DFT results

(11-21) hexagonal ScRuSn surface in P-62m
functional: DFT (r2SCAN)
surface energy σ: 1.4 J/m2

tetragonal ordered MgSe$_{0.5}$S$_{0.5}$ in P-4m2
functional: r2SCAN+U, scaled to measurement
photoluminescence (PL) emission energy of divalent manganese from r2SCAN with a Hubbard U correction: 2.35 eV

orthorhombic ScRh$_{2}$Sn$_{2}$ in Pmmn
functional: DFT (r2SCAN)
root-mean-square Fermi speed ⟨v_F²⟩^(1/2): 5.95 10⁵ m/s
intraband plasma frequency for a-axis polarisation: 4.05 eV
plasma frequency for light polarized along b: 4.50 eV
c-axis plasma frequency: 2.59 eV

tetragonal AgHg$_{2}$AlS$_{4}$ in I-42m, Ni on the Al site (Ni$_{Al}$)
functional: the study of a defect (r2SCAN, against HSE06's band edges)
defect formation energy E$_{f}$ (E$_{F}$ at midgap, most favorable chemical potentials): 0.76 eV